PET-MAD-S 1.6 (machine-learned potential) run on In5ZnCa [P4/mmm] finished: frequency of the lowest Γ-point optical mode (negative values denote imaginary frequencies) = 46.15 cm-1
PBEsol run on Pt2FeMn [I-4m2] finished: frequency of the lowest Γ-point optical mode (negative values denote imaginary frequencies) = 135.7 cm-1